r2SCAN+rVV10 gives NbIr3 (Pm-3m) a near-Fermi-level density of states (DOS, window half-width ≈ 0.4 eV) of 0.376 states/eV per atom.

r2SCAN meta-GGA gives AgAl (R-3m) a near-Fermi-level density of states (DOS, window half-width ≈ 0.4 eV) of 0.256 states/eV per atom.

r2SCAN meta-GGA predicts that Ag3AuSn4Sb4 (Pc) (remark: doubtful) has a near-Fermi-level density of states (DOS, window half-width ≈ 0.4 eV) of 0.364 states/eV per atom.

vdW-DF2 predicts that a Sb atom occupying a Pd lattice site (site 2 of 2) in Pd2Al (Pnma) (1 out of 16) has a near-Fermi-level density of states (DOS, window half-width ≈ 0.4 eV) of 0.271 states/eV per atom.

optB88-vdW gives LaRh6Sn4 (P-6m2) a near-Fermi-level density of states (DOS, window half-width ≈ 0.4 eV) of 0.500 states/eV per atom.

DFT (PBEsol) predicts that Y2Ge3 (C2/m) has a near-Fermi-level density of states (DOS, window half-width ≈ 0.4 eV) of 0.363 states/eV per atom.

HSE06 hybrid DFT predicts that Ca3MgPd8 (P1) has a near-Fermi-level density of states (DOS, window half-width ≈ 0.4 eV) of 0.374 states/eV per atom.

DFT (PBEsol) predicts that Cu2C3S3 (P-1) has a near-Fermi-level density of states (DOS, window half-width ≈ 0.4 eV) of 0.219 states/eV per atom.

DFT (PBEsol) predicts that a La atom occupying a Ba lattice site (next to 2 Ga and 6 Pt) in Ba3Pt3Ga (P-1) (1 out of 12) has a near-Fermi-level density of states (DOS, window half-width ≈ 0.4 eV) of 0.472 states/eV per atom.

HSE06+D3(BJ) gives Ga substituting for Ta (site 3 of 3) in TaSe2 (P-6m2) (1 in 12) a near-Fermi-level density of states (DOS, window half-width ≈ 0.4 eV) of 0.455 states/eV per atom.

r2SCAN+D3(BJ) predicts that a neutral Se-on-Sn antisite (site 2 of 2) in TaSn2S3Se3 (P3m1) (supercell of 36 atoms) has a near-Fermi-level density of states (DOS, window half-width ≈ 0.4 eV) of 0.231 states/eV per atom.

r2SCAN meta-GGA predicts that a neutral Ti monovacancy (site 2 of 3) in ZrTi6VN4 (Amm2) (supercell of 24 atoms) has a near-Fermi-level density of states (DOS, window half-width ≈ 0.4 eV) of 0.552 states/eV per atom.

HSE06+D3(BJ) gives a neutral Mo monovacancy (next to 5 S and 1 Se) in NbMo3S7Se (Cm) (supercell of 24 atoms) (remark: doubtful: the cell, or its vacuum, may be too small for this result) a near-Fermi-level density of states (DOS, window half-width ≈ 0.4 eV) of 0.294 states/eV per atom.

HSE06 hybrid DFT predicts that a Sr atom occupying a Zr lattice site in Zr2Si (I4/mcm) (1 out of 16) has a near-Fermi-level density of states (DOS, window half-width ≈ 0.4 eV) of 0.529 states/eV per atom.

HSE06 hybrid DFT gives Ta5C2N3 (Cm) a near-Fermi-level density of states (DOS, window half-width ≈ 0.4 eV) of 0.381 states/eV per atom.

HSE06 hybrid DFT gives a Ti atom occupying a Cu lattice site in T′-La2CuO4 (1 out of 5) a near-Fermi-level density of states (DOS, window half-width ≈ 0.4 eV) of 0.045 states/eV per atom, a spin polarization near EF of -100 %, a total magnetization of the cell of 4 μ_B and a maximum local spin moment of 0.599 μ_B.